Computed values

Al1 Ba1 Ga1 (No. 129) by r2SCAN → real dielectric function ε1(633 nm) 3.3, imaginary part of the dielectric function at 633 nm 27
VSbSe3 (Pnma) by r²SCAN+rVV10 → mean atomic spin moment of vanadium including its induced spin density 2 μB
Rb(UO2)2(C2O4)2(OH)·2H2O (No. 11) by r²SCAN+U → n(H 1s) per atom summed over filled states 0.3, centre of gravity of the occupied H 1s states with respect to the top of the valence band -6.30 eV, n(C 2p) per atom summed over filled states 1.8, centre of gravity of the occupied C 2p states with respect to the top of the valence band -6.22 eV, n(O 2p) per atom summed over filled states 4.6, centre of gravity of the occupied O 2p states with respect to the top of the valence band -2.81 eV
Mo2 Rh3 V1 (No. 65) by r2SCAN → 400–700 nm absorption cross section per volume of a sphere in water in the small-particle limit 7.2 μm²/μm³, 700–1350 nm absorption cross section per volume of a sphere in water in the small-particle limit 3.1 μm²/μm³
N1 Sb2 Ti4 (No. 55) by r2SCAN → average QTAIM charge of Ti 1.21 e, average QTAIM charge of Sb -1.42 e, average QTAIM charge of N -2.01 e
Cu1 La3 Zn3 (No. 44) by r2SCAN → real dielectric function ε1(633 nm) -12, imaginary part of the dielectric function at 633 nm 16
Co1 La6 Mg2 Ru1 (No. 225) by r2SCAN → theoretical band gap 0.00 eV
CmNi2Pt3 (P6/mmm) by r2SCAN → DOS at the Fermi level 0.85 per eV per atom